| formula | space group | method | lowest zone-center optical phonon frequency (negative if imaginary) [cm-1] |
|---|---|---|---|
| trigonal ordered BeZnSe0.5S0.5Te | P3m1 | PET-OMat-S (machine-learned potential) | 37.44 |